[DD-r2SCAN] bixbyite diindium trioxide, bromine dopant on an oxygen site (BrO), net magnetization 1 μB (q = +2), 0 μB (q = +1) (remark: such values missed their lab check): vertical emission energy for radiative electron capture at charge state +2 = 1.31 eV
[r²SCAN] tungsten segregated at the Cu(111)∥Ti(0001) coincidence interface, Γ = 1/0.66 atoms/nm², 4:3 interface supercell, twisted by 30°, Ti lattice strained -0.6% and -0.6% (remark: not checked against measurements; an idealized interface, with no sites tried inside the Ti): E_seg,min (from a bulk Cu substitutional site, negative if bound) = -0.85 eV
[LC-ωPBE-D3(BJ)/SMD//B3LYP-D4] aqueous oxidation of the Si-Sb bond of SiH2(OH)-SbH2 (a cluster model of antimony-doped silicon) by H2O2 with HCl, microsolvated by 3 additional waters, 1 M etchant with its components preassociated, oxidation via a stepwise route (remark: this method missed its lab check; the change with temperature is unreliable): log10 of the per-bond transition state theory rate in s⁻¹ at 80 °C with 1 M preformed etchant complex = -5.3
[HSE06] 3C-carborundum (F-43m, cubic), molybdenum in an interstitial position (Mo_i), most stable configuration on the diffusion path (remark: not checked against measurements): relaxation volume ΔV_rel of the 0 charge state = 18.3 Å³
[r²SCAN] ordered Hf0.5Zr0.5O2 (Pc, monoclinic), strontium dopant on a hafnium site (SrHf), polar orthorhombic phase, Hf and Zr in alternate (001) planes, charge 0, atom: Sr with 8 O at 2.34 to 2.88 Å, part of the defect: Sr Bader charge q (ground state) = 1.61 e
[harmonic transition-state theory on r2SCAN+rVV10//rev-vdW-DF2] the reaction Al(hfac)* → Al* + hfac* on Al-terminated θ-CuAl2(001) precovered with 8.2 F per nm², 1.83 nm² cell, hfac: hexafluoroacetylacetonate (remark: the same calculation in rev-vdW-DF2 missed its lab check on clean surfaces' barriers; the surface itself rearranges; the barrier may be too high, as the path starts above the reactants' lowest state; the layer rearranges into a higher form than its reference, and a lower one may exist; may include a further rebuilding of the surface): decadic logarithm of the forward rate coefficient in s⁻¹ at 200 °C = -4.0, decadic logarithm of the forward rate coefficient in s⁻¹ at 300 °C = -1.1, decadic logarithm of the forward rate coefficient in s⁻¹ at 400 °C = 0.9
[ωB97M-V//r2SCAN+rVV10] Ge(111), with one F on each top Ge atom, etch step (*Ge)3GeF + NH3(g) → (*Ge)3Ge(NH2) + HF(g) (NH3 replacing F), 1.25 nm² cell (remark: not checked against measurements): adsorption energy before reaction (negative if bound) = -0.76 eV, ΔEr from isolated reactants to desorbed products = 0.17 eV, energy change from the separated reactants to the products as adsorbed, desorption not included = -0.26 eV, ΔE_des of the gaseous product = 0.43 eV
[B3LYP-D4/C-PCM] GaN model cluster GaF2(H2O)-NHGa(OH)2(H2O) at the first transition state of its gallium–nitrogen bond cleavage by H3PO4 in aqueous medium, 3 further explicit waters, etchant at 1 mol/L, a path on which the metal first binds the new group; at this point: Ga-O forms: d(Ga–N) for the bond to the leaving group = 1.955 Å, imaginary frequency (absolute value) = 38 cm⁻¹, interatomic distance r(Ga-O) for the developing bond = 2.684 Å, entering group–reaction centre–leaving group angle = 81 degrees
[HSE06] wurtzite AlN (P63mc), B on Al's site next to Ge on Al's site, charge 0, spin 1/2, about C1 symmetry, nucleus: Ge with 4 N at 1.95 to 2.08 Å, part of the defect and with the most spin (remark: this charge is never the stable one; the isotropic part lacks core polarization): principal HFCC A(⁷³Ge), smallest in magnitude = -562 MHz, principal HFCC A(⁷³Ge), intermediate in magnitude = -567 MHz, largest-magnitude principal value of the ⁷³Ge hyperfine tensor = -591 MHz
[rev-vdW-DF2] reaction Al(N(CH3)2)2(Me-amd)* → Al(N(CH3)2)2* + Me-amd* on Al-terminated Ni2Al3(10-11), Me-amd: N,N'-dimethylacetamidinate (remark: this method missed its lab check; the barrier may be far too high, as the path may not begin at the reactant's lowest pose; no saddle, as the path falls straight to the products): maximum energy along the proposed reaction path, relative to the adsorbed reactant = 0.46 eV, apparent barrier along the proposed path, referenced to the gas-phase reactant = -2.74 eV
[LAK on r2SCAN geometries] MgZnO2 (Pmc21) with In on 3.12% of the Zn sites (6.6×10²⁰ cm⁻³), ordered alloy, periodic array of neutral dopants, at the undoped r2SCAN lattice, no spin-orbit coupling (remark: not checked against measurements): Fermi level position above the CBM (pristine host, same electron density, compensating jellium) = 0.741 eV
[G0W0@ωB97X-D3(BJ)//ωB97X-D3(BJ)] gaseous OsBr3, name: osmium tribromide (remark: not checked against measurements): binding energy of occupied level 19 counted down from the HOMO, degenerate levels counted once = 14.3 eV, binding energy of occupied level 20 counted down from the HOMO, degenerate levels counted once = 24.2 eV, binding energy of occupied level 21 counted down from the HOMO, degenerate levels counted once = 24.7 eV
[r2SCAN+rVV10] ZnF2(101), reaction Zn* + F* + Sn(acac)2(g) → Zn(acac)* + SnF(acac)(g) at a top Zn atom (originally bonded to 5 F), 1.32 nm² cell (remark: not checked against measurements): reaction energy ΔE for taking up the ligand = -0.74 eV
[rev-vdW-DF2] C at a subsurface interstitial site of W(100), 1.2 C/nm², most stable site at depth ≤ 2.15 Å: perpendicular height of carbon measured from the outermost atoms of the clean surface = -0.99 Å, nearest-neighbor C–W distance = 2.00 Å, Bader charge of the carbon atom = -1.43 e
[rev-vdW-DF2] Ag in place of one Ni atom 0.1 Å below the Ni/Si-terminated NiSi(010) surface, axes b < a < c (remark: this method missed its lab check on pure metals): E_f(Ag_Ni) vs. solid Ag and FM bulk Ni = 0.72 eV, energy of the impurity at this site relative to the same kind of site 5.0 Å deep (negative means more stable here) = -1.59 eV
[PBE0-D3(BJ)//ωB97X-D3(BJ)] the reactant complex of the gas-phase silylation Sc(N(CH3)2)3 + Si2H6 → Sc(N(CH3)2)2(SiH3) + SiH3N(CH3)2, singlet (remark: not checked against measurements): enthalpy relative to the separated reactants at 298 K = -39.5 kJ/mol